With DFT (r2SCAN), we obtain for the (10-11) face of La8ZrTi7Sb8O48 in P312 a γ_surf of 1.0 J/m². With r2SCAN+U, we obtain for MgMn2(PO4)2 in P2_1/c an E_f of -2.6 eV per atom. Calculations on B2 TaMo with r2SCAN+rVV10 yield a shear modulus μ of 84 GPa and a Young's modulus (Y) of 226 GPa. With DFT (r2SCAN), we obtain for the (10-12) face of Sr5Bi3 in P6_3/mcm a work function φ of 3.1 eV. With r2SCAN+rVV10, we obtain for NiAs-type scandium monotelluride an E_f of -1.4 eV per atom. With DFT (r2SCAN), we obtain for the (10-10) surface of Sc4InN3 in P63/mmc a work function φ of 3.0 eV. Calculations on the H interstitial in Zr5Al3N in P6_3/mcm with DFT (r2SCAN) yield a volume change on inserting one H atom of 3.0 Å3 and a ΔM_tot of the cell on adding one H atom of 0.00 μ_B. Calculations on ZrSe5 in Cmcm with r2SCAN+D4 yield a ρ_calc of 5.05 g cm⁻³, an E_compound − E_competing phases of 35 meV atom⁻¹ and a density of states at the Fermi level of 0.00 per eV per atom. With r2SCAN+rVV10, we obtain for the (01-15) face of CdAlBiTe in R3m (remark: may be polar) a γ_surf of 0.6 J/m². Calculations on InAl31Sb16P16 in C2 with HSEsol yield an E_f of -0.4 eV per atom. Calculations on NaBa4Al2B8O18Br3 in P42nm with an estimate of Ce³⁺'s light (r2SCAN+U ΔSCF and a learned potential's force constants, scaled to measurement) yield an estimated E_em (Ce³⁺, 5d→4f) of 3.50 eV. Calculations on AgInSnSe4 in I-4 with hybrid DFT (HSE06) yield a calculated band-gap energy of 1.6 eV. As measured, AgInSnSe4 (tetragonal) has a band gap of 0.94 eV. Calculations on Nb2Ru3Sn2 in R3m with DFT (r2SCAN) yield a V/N of 18 Å³/atom. With r2SCAN+rVV10, we obtain for the (110) face of K4HfTe4 in P4_2/nmc an IP of 4.4 eV. Calculations on Sn7MoO16 in C2 with DFT (PBEsol) yield a magnetic moment per atom of 0.0 μ_B/atom. Calculations on Zn2Ta2O7 in C2/m with DFT (r2SCAN) yield a ρ_calc of 6.79 g cm⁻³, an E_compound − E_competing phases of 101 meV atom⁻¹ and a cohesive energy of 6.00 eV per atom. Calculations on the (101) surface of LaNiAsH in P4/nmm (no spin) with DFT (r2SCAN) yield a γ_surf of 1.0 J/m². Calculations on Eu2CdZn in P4/mmm with r2SCAN+rVV10 yield a maximum on-site magnetic moment of 6.90 μ_B, a magnetization of 0.00 T, a spin polarization ratio at the Fermi energy (absolute value) of 0.00 % and an energetic preference for ferromagnetism over the lowest-lying alternative ordering of -63 meV per magnetic atom. With DFT (r2SCAN), we obtain for CaGd4O7 in P-1 a shear modulus μ of 51 GPa and a Young's modulus (Y) of 136 GPa. With DFT (r2SCAN), we obtain for Ta5Al3B in P6_3/mcm a magnetic moment per atom of 0.0 μ_B/atom. With DFT (r2SCAN), we obtain for the (110) face of SrSc2Pt3 in P4/mmm (slab: large) a r²SCAN adsorption energy of OH of -1.90 eV, a r²SCAN adsorption energy of OOH of 1.46 eV and a ΔE_ad(OH) − ΔE_ad(OOH) from DFT with r²SCAN of -3.365 eV. With DFT (r2SCAN), we obtain for Sc2CuSb4 in P-4m2 a shear modulus μ of 32 GPa and a Young's modulus (Y) of 83 GPa. Calculations on the (312) face of Hf4NiIr in I422 with DFT (r2SCAN) yield a γ_surf of 2.0 J/m². With DFT (r2SCAN), we obtain for InAsTe in Pnma a calculated band-gap energy of 0.5 eV. Calculations on the Cu interstitial in skutterudite cobalt triarsenide with r2SCAN, against HSE06's band edges yield an E_C − E_D of 0.29 eV, an acceptor ionisation energy (E_A − E_V) of 0.32 eV and a deepest defect energy level (above the VBM or below the CBM, whichever is closer) of 0.29 eV. Calculations on CuZn4Sn3P16O48 in P1 with DFT (r2SCAN) (remark: the magnetic order is undecided) yield a maximum on-site magnetic moment of 0.74 μ_B, a magnetization of 0.01 T and an energetic preference for ferromagnetism over the lowest-lying alternative ordering of 0.0 meV per magnetic atom. Calculations on BaCdGeTe4 in Ama2 with the study of doping limits (r2SCAN+rVV10, against HSE06's band edges) yield an n-type doping limit below the conduction band minimum of -0.24 eV. With DFT (r2SCAN), we obtain for the (110) surface of Li2NiGa in F-43m (no spin) a work function φ of 3.8 eV. With r2SCAN+rVV10, we obtain for lithium aluminum disulfide in Pna2_1 a ρ_calc of 2.08 g cm⁻³, an E_compound − E_competing phases of -77 meV atom⁻¹ and a cohesive energy of 4.35 eV per atom. Calculations on the (001) face of CeRuAsN in P4/nmm with r2SCAN+rVV10 yield a γ_surf of 1.3 J/m². With DFT (r2SCAN), we obtain for the (10-10) face of NaCo2Al9 in P6/mmm (ISPIN = 1) a work function φ of 3.8 eV. Calculations on Ag2CdSiTe4 in I-4 with r2SCAN+rVV10 yield a magnetic moment per atom of 0.0 μ_B/atom.